Calculated properties

Compound; Symmetry; Case; Method; Remark; Result
AgCoCl3; Cmc21; -; rev-vdW-DF2; doubtful; harmonic average of the effective mass of holes over crystal directions 2.915 m_e
C4H5N3O5; P-1; pressure: 2 GPa; HISS; doubtful; harmonic average of the effective mass of holes over crystal directions 2.684 m_e
TlAsP2O6; P21; -; PBEsol; -; harmonic average of the effective mass of holes over crystal directions 2.621 m_e
CeNF; R-3m; applied [1-100]–[0001] shear of +1.8%; r2SCAN; doubtful; harmonic average of the effective mass of holes over crystal directions 1.444 m_e
Ba2BiSb3S8; Cm; -; rev-vdW-DF2; -; harmonic average of the effective mass of holes over crystal directions 1.027 m_e
CBr3F3Ge; C2/m; pressure: 2 GPa; r²SCAN+D3(BJ); -; harmonic average of the effective mass of holes over crystal directions 1.630 m_e
PbCd2ZnSe4; Pm; -; r2SCAN; doubtful; harmonic average of the effective mass of holes over crystal directions 0.709 m_e
SiO2; P6322; -0.8% uniaxial strain along [0001]; r²SCAN+D4; -; "harmonic average of the effective mass of holes over crystal directions 1.665 m_e; total energy per atom referenced to zero strain 0.802 meV per atom; axial stress under uniaxial loading (tensile positive) -1.866 GPa"
HgN6; P21/c; -; PBEsol+D3(BJ); -; harmonic average of the effective mass of holes over crystal directions 2.347 m_e
ordered Ba0.8Ca0.2O; I4/m; -; SCAN+rVV10; -; harmonic average of the effective mass of holes over crystal directions 0.957 m_e
ordered Si0.5Sn0.5; I-4; biaxial ε∥ = +0.8%, (001) plane; BEEF-vdW; -; "harmonic average of the effective mass of holes over crystal directions 0.064 m_e; total energy per atom referenced to zero strain 1.055 meV per atom; avg. in-plane stress (+ = tension) 0.759 GPa"
stannite Cu2CdSiTe4; -; ε_biax = +2.4% in the (110) plane, all other strains zero; r2SCAN; -; "harmonic average of the effective mass of holes over crystal directions 0.192 m_e; total energy per atom referenced to zero strain 11.54 meV per atom; avg. in-plane stress (+ = tension) 2.672 GPa"